Computed values

According to HSE06 + Boltzmann transport with a constant mean free path, tetragonal YB₂C₂ (P4/mbm) (r2SCAN-optimized geometry) (remark: the same calculation in r2SCAN missed its lab check) has a 295 K Hall concentration (unsigned, from the mean Hall coefficient) of 2.31 ×10²² cm⁻³ and a Hall mobility μ_H at 295 K per nanometer of mean free path of 1.83 cm²/Vs.

According to r2SCAN with spin–orbit coupling + Boltzmann transport with a constant mean free path, BaSn5 (P6/mmm) (r2SCAN structure) (remark: the same calculation in r2SCAN missed its lab check; so anisotropic that a polycrystal's value can lie far from the mean) has a 295 K Hall concentration (unsigned, from the mean Hall coefficient) of 2.91 ×10²² cm⁻³ and a Hall mobility μ_H at 295 K per nanometer of mean free path of 1.55 cm²/Vs.

According to r2SCAN with spin–orbit coupling + Boltzmann transport with a constant mean free path, orthorhombic Sr₂Bi₃ (Pnna) (r2SCAN-relaxed structure, c < b < a) (remark: the same calculation in r2SCAN missed its lab check; without dispersion, so weakly bound layers or chains may lie too far apart; so anisotropic that a polycrystal's value can lie far from the mean) has a 295 K Hall concentration (unsigned, from the mean Hall coefficient) of 0.561 ×10²² cm⁻³ and a Hall mobility μ_H at 295 K per nanometer of mean free path of 2.31 cm²/Vs.

At the HSE06 + Boltzmann transport with a constant mean free path level, tetragonal YAgSb₂ (P4/nmm) (r2SCAN-optimized geometry) (remark: the same calculation in r2SCAN missed its lab check; may not be converged; so anisotropic that a polycrystal's value can lie far from the mean) shows a 295 K Hall concentration (unsigned, from the mean Hall coefficient) of 1.34 ×10²² cm⁻³ and a Hall mobility μ_H at 295 K per nanometer of mean free path of 1.87 cm²/Vs.

According to LAK + Boltzmann transport with a constant mean free path, cubic Ti₂Rh₆B (Fm3̄m) (r2SCAN-optimized geometry) (remark: the same calculation in r2SCAN missed its lab check) has a 295 K Hall concentration (unsigned, from the mean Hall coefficient) of 49.7 ×10²² cm⁻³ and a Hall mobility μ_H at 295 K per nanometer of mean free path of 0.114 cm²/Vs.

At the HSE06 + Boltzmann transport with a constant mean free path level, cubic RhSi (P2₁3) (r2SCAN-optimized geometry) (remark: the same calculation in r2SCAN missed its lab check; the mean Hall coefficient's sign depends on the scattering that is assumed) shows a 295 K Hall concentration (unsigned, from the mean Hall coefficient) of 0.768 ×10²² cm⁻³ and a Hall mobility μ_H at 295 K per nanometer of mean free path of 0.870 cm²/Vs.

According to r2SCAN + Boltzmann transport with a constant mean free path, orthorhombic Ti₃B₄ (Immm) (relaxed using the r2SCAN functional, a the shortest axis and c the longest) (remark: this method missed its lab check; so anisotropic that a polycrystal's value can lie far from the mean) has a 295 K Hall concentration (unsigned, from the mean Hall coefficient) of 4.59 ×10²² cm⁻³ and a Hall mobility μ_H at 295 K per nanometer of mean free path of 0.971 cm²/Vs.

According to LAK + Boltzmann transport with a constant mean free path, tetragonal Pt₅CdP (P4/mmm) (r2SCAN-optimized geometry) (remark: the same calculation in r2SCAN missed its lab check) has a 295 K Hall concentration (unsigned, from the mean Hall coefficient) of 1.55 ×10²² cm⁻³ and a Hall mobility μ_H at 295 K per nanometer of mean free path of 2.55 cm²/Vs.